Computed values

ScPt2Si (Cmcm), (112) surface
functional: r2SCAN
work function Φ: 4.57 eV

YbNiH3 (Pm-3m)
functional: r2SCAN
E_f: -0.55 eV atom⁻¹

LiSiB (F-43m)
functional: r2SCAN
E_f: -0.18 eV atom⁻¹

InMg2AgS4 (Pmn21), temperature: 300, bands: hse06, carriers: holes, doping: 19
functional: strained cells' levels (r2SCAN, without spin-orbit coupling)
hole deformation potential Ξh: 1.5 eV